1. SrGa4O7 (100) (C2/c) on a Ga2O3 (100) (C2/m) substrate: r2SCAN+rVV10 with HSE06 band edges ΔEv (SrGa4O7 relative to Ga2O3) 0.793 eV, ΔEc (SrGa4O7 relative to Ga2O3) 1.00 eV
2. La3 Pb1 (Pm-3m, no. 221): DFT-r2SCAN (remark: the magnetic order is undecided) net magnetic moment μ 0.28 Bohr magnetons per atom
3. TmTl (100) (Pm-3m) deposited on Al2O3 (100) (C2/m): r2SCAN+rVV10 (remark: this method failed a lab check: work of separation) work of separation (WoS) 1.18 J m⁻²
4. Tb (0001) (P6_3/mmc) deposited on Si3N4 (0001) (P6_3/m), fit 2: r2SCAN+rVV10 shortest interfacial contact distance 2.41 Å, interface dipole barrier -1.64 eV
5. ZnxCd1−xSe (x = 0.8125)/ZnxMg1−xSe (x = 0.8125) heterojunction, pseudomorphic on Zn0.8125Mg0.1875Se(001): HSE06+SOC ΔEc (Zn0.8125Mg0.1875Se relative to Zn0.8125Cd0.1875Se) 0.227 eV, ΔEv (Zn0.8125Cd0.1875Se relative to Zn0.8125Mg0.1875Se) 0.189 eV, calculated bandgap of Zn0.8125Cd0.1875Se 2.07 eV, calculated bandgap of Zn0.8125Mg0.1875Se 2.49 eV
6. Al (110) (Fm-3m)/Sr3As4 (010) (Fdd2) contact: r2SCAN+rVV10 with HSE06 band edges (remark: this method failed a lab check: a barrier's change between two metals on one substrate) Schottky barrier to the conduction band 0.313 eV, Schottky barrier to the valence band 0.818 eV
7. Sn (100) (I4_1/amd) deposited on Co (0001) (P6_3/mmc): r2SCAN+rVV10 work of separation (WoS) 2.50 J m⁻², shortest interfacial contact distance 2.53 Å, contact potential difference -0.928 eV
8. YGe (001) (Cmcm) deposited on Ca3WO6 (10-1) (P2_1/c): r2SCAN+rVV10 (remark: this method failed a lab check: work of separation) work of separation (WoS) 1.46 J m⁻²